First-principles data

- OsPtSrO6 [#149]: r²SCAN theoretical VBM–CBM gap 0.13 eV
- Ga3TlI4 [#65]: r2SCAN+rVV10 theoretical VBM–CBM gap 1.53 eV
- Rh6WSc [#123]: r²SCAN theoretical VBM–CBM gap 0.00 eV
- NaClF6 [#12]: r²SCAN theoretical VBM–CBM gap 3.68 eV